{"formula": "gaseous Al(NH3)", "case": "name: amminealuminium", "xc": "ωB97X-D3(BJ)", "remark": "a structure keeps a stray imaginary mode", "Al-N distance [Å]": 2.286}